Simulation summary

At the r2SCAN level, AcMnO3 in Pm-3m shows a K0 of 187 GPa. According to r2SCAN, the Zr2Te3(11-23) surface in P-31c, no. 163 has an E_surf of 0.5 J/m^2.